Calculated properties

c-silicon, Mg on a lattice site (Mg_Si), charge 0, spin 1, about C3v symmetry, nucleus: Si with 4 Si at 2.32 to 2.36 Å, 2.32 Å from the atom with the most spin, mean of 3 alike by HSE06 -> net spin on the atom (in its Voronoi cell) 0.012 electrons, net s spin on the atom (in its PAW sphere) -0.001 electrons, net p spin on the atom (in its PAW sphere) 0.002 electrons, net d spin on the atom (in its PAW sphere) 0.003 electrons
hexagonal La2O3 [P-3m1], Al on La's site, charge -1, spin 1/2, about Cs symmetry, nucleus: La with 7 O at 2.35 to 2.70 Å, 6.81 Å from the atom with the most spin by DD-PBE0 on HSE06 geometries (remark: the cell is far too small for this state) -> net spin on the atom (in its Voronoi cell) 0.003 electrons
4H-silicon carbide, complex formed by a C vacancy and substitutional P on the Si site (V_C–P_Si), 4H polytype, charge 0, spin 1/2, on the quasi-cubic site of C and the quasi-cubic site of Si, about Cs symmetry, nucleus: C with 4 Si at 1.87 to 1.89 Å, 1.89 Å from the atom with the most spin, mean of 2 alike by r²SCAN on HSE06 geometries -> net spin on the atom (in its Voronoi cell) 0.037 electrons
ferroelectric orthorhombic hafnium oxide, complex formed by an O vacancy and a Hf vacancy (V_O–V_Hf), charge -1, spin 1/2, on the O site with 3 Hf at a mean 2.10 Å, about C1 symmetry, nucleus: Hf with 8 O at 2.05 to 2.71 Å, 2.71 Å from the atom with the most spin by DD-PBE0 on HSE06 geometries (remark: this charge is never the stable one; the electron may be partly the host's own) -> net spin on the atom (in its Voronoi cell) -0.008 electrons
IGZO (InGaZnO4) [P2/m, no. 10], complex formed by an In vacancy and substitutional Hf on the In site (V_In–Hf_In), Ga and Zn ordered in rows, charge -1, spin 1/2, on the In site with 6 O at a mean 2.19 Å and the In site with 6 O at a mean 2.19 Å, about C1 symmetry, nucleus: In with 6 O at 2.13 to 2.21 Å, 5.06 Å from the atom with the most spin by r²SCAN on HSE06 geometries -> net spin on the atom (in its Voronoi cell) 0.000 electrons
beta-Si3N4 [P63/m], C on Si's site next to a vacancy of Si, charge 0, spin 1, about C1 symmetry, nucleus: C with 3 N at 1.28 to 1.43 Å, part of the defect, 3.46 Å from the atom with the most spin by r²SCAN on HSE06 geometries (remark: the ground state is unsure) -> net spin on the atom (in its Voronoi cell) -0.001 electrons
alpha-quartz silica, complex formed by an O vacancy and substitutional Sn on the Si site (V_O–Sn_Si), charge +1, spin 1/2, about C1 symmetry, nucleus: Si with 4 O at 1.60 to 1.62 Å, 3.29 Å from the atom with the most spin by PBEsol on HSE06 geometries (remark: this charge is never the stable one) -> net spin on the atom (in its Voronoi cell) 0.006 electrons
cassiterite (tin dioxide), complex formed by a Sn vacancy and an O vacancy (V_Sn–V_O), charge -1, spin 1/2, about C1 symmetry, nucleus: Sn with 6 O at 1.97 to 2.10 Å, 3.82 Å from the atom with the most spin by HSE06 -> net spin on the atom (in its Voronoi cell) 0.000 electrons